DFT results

BaTiO3–CaTiO3 perovskite superlattice with (111) orientation, 2 and 2 cation planes in turn, stress-free by HSE06 on r²SCAN+rVV10 geometries (remark: not checked against measurements) => energy with respect to 0.5 BaTiO3 + 0.5 CaTiO3 in their perovskite phases 163.9 meV per formula unit